Q: What does DFT (r2SCAN) give for tetragonal F$_{6}$Mn$_{2}$Zn [P4$_{2}$/mnm]?
A: The maximum on-site magnetic moment is 4.22 μB, the magnetization is 0.00 T and the E(lowest non-FM order) − E(FM) is -15 meV per magnetic atom.

Q: What does r2SCAN+U give for tetragonal CsF$_{4}$Fe [I4$_{1}$/a]?
A: The maximum on-site magnetic moment is 3.88 μB, the magnetization is 0.00 T and the E(lowest non-FM order) − E(FM) is -1 meV per magnetic atom.

Task: estimate the DFT (r2SCAN) result for the rubidium molybdenum bromide Rb$_{2}$MoBr$_{6}$ [I4/mmm, no. 139].
Answer: maximum on-site magnetic moment 1.47 μB, magnetization 0.00 T and E(lowest non-FM order) − E(FM) -7 meV per magnetic atom

Task: estimate the r2SCAN+U result for tetragonal Fe$_{2}$KLaO$_{5}$ [P4/mmm].
Answer: maximum on-site magnetic moment 3.70 μB, magnetization 0.00 T and E(lowest non-FM order) − E(FM) -293 meV per magnetic atom

Q: What does DFT (PBE) give for cubic MnO$_{6}$PtSr$_{2}$ [Fm-3m]?
A: The maximum on-site magnetic moment is 2.54 μB, the magnetization is 0.37 T, the absolute DOS spin polarization at E$_{F}$ is 16 % and the E(lowest non-FM order) − E(FM) is 40 meV per magnetic atom.

Q: What does DFT (r2SCAN) give for monoclinic bismuth manganese trioxide (BiMnO$_{3}$) [C2/c]?
A: The maximum on-site magnetic moment is 3.80 μB, the magnetization is 0.76 T, the absolute DOS spin polarization at E$_{F}$ is 100 % and the E(lowest non-FM order) − E(FM) is 50 meV per magnetic atom.
Experimentally, it has a saturation moment per atom of 0.72 μB (monoclinic perovskite). Experimentally, BiMnO3 (monoclinic perovskite, C2) has an ordered moment of 3.2 μB (for Mn, 20 K, neutron powder diffraction).

Task: estimate the r2SCAN+U+rVV10 result for monoclinic Mn(OH)$_{3}$·H$_{2}$O [P2$_{1}$].
Answer: maximum on-site magnetic moment 3.38 μB, magnetization 0.64 T and E(lowest non-FM order) − E(FM) 1 meV per magnetic atom

Task: estimate the DFT (r2SCAN) result for rhombohedral Cu$_{2}$GdK$_{3}$S$_{4}$ [R-3m].
Answer: maximum on-site magnetic moment 6.97 μB, magnetization 0.00 T and E(lowest non-FM order) − E(FM) -2 meV per magnetic atom

Q: What does DFT (r2SCAN) give for hexagonal Nb$_{3}$S$_{6}$Ti [P6$_{3}$22]?
A: The maximum on-site magnetic moment is 0.77 μB, the magnetization is 0.00 T, the absolute DOS spin polarization at E$_{F}$ is 0.0 % and the E(lowest non-FM order) − E(FM) is -80.9 meV per magnetic atom.

Task: estimate the DFT (r2SCAN) result for SrMnCuAs2 [I-4m2].
Answer: maximum on-site magnetic moment 3.80 μB, magnetization 0.45 T, absolute DOS spin polarization at E$_{F}$ 100 % and E(lowest non-FM order) − E(FM) 81 meV per magnetic atom

Task: estimate the DFT (r2SCAN) result for monoclinic H$_{3}$MnNa [C2/m].
Answer: maximum on-site magnetic moment 3.55 μB, magnetization 0.00 T and E(lowest non-FM order) − E(FM) -66 meV per magnetic atom

Q: What does r2SCAN+U give for NiFe3O6 [Cm]?
A: The maximum on-site magnetic moment is 3.90 μB, the magnetization is 0.21 T and the E(lowest non-FM order) − E(FM) is -247 meV per magnetic atom.